We ran mBEEF on the (0 0 1) surface plane of cubic SrRhAs (P2₁3) (slab thickness = 13.0 Å) (remark: doubtful: it includes the strain energy of another functional's geometry) and found that its surface formation energy is 1.05 J m-2. We ran WC on the (1 0 0) surface plane of tetragonal RhPt₂Zn (I4/mmm) (slab thickness = 7.7 Å) and found that its DOS within ~0.2 eV of EF is 1.031 states/eV per atom and its largest single-site spin moment (m_max) is 0.001 μB. When monoclinic LiAgHgSiSe₄ (Pc) is calculated with PBEsol+D3(BJ) (remark: doubtful: it includes the strain energy of another functional's geometry), the mixing energy relative to Li₂HgSiSe₄ and Ag₂HgSiSe₄ in the Pmn21 structure is -1.165 meV atom⁻¹. We ran DFT (PBEsol) on the (0 1 0) surface plane of monoclinic UTi₂O₆ (C2/m) (slab thickness = 7.5 Å) and found that its magnetization M is 0.22 μ_B/atom. When Sn3Si5C6Ge2 (R3m) is calculated with r2SCAN+rVV10, the DOS within ~0.4 eV of EF is 0.122 states/eV per atom. When the (1 1 0) surface plane of tetragonal Nb₃IrPt₂ (P4/mmm) (slab thickness = 4.0 Å) is calculated with vdW-DF-C09, the E_vac − EF is 4.07 eV. When monoclinic Fe₃Pt₅ (P2/m) is calculated with DFT (PBEsol), the DOS within ~0.4 eV of EF is 0.873 states/eV per atom and the largest single-site spin moment (m_max) is 3.098 μB. When MgY4In3 (I4/mmm) is calculated with DFT (PBEsol), the lowest optical-branch frequency at the BZ center (negative for an imaginary mode) is 75.07 1/cm.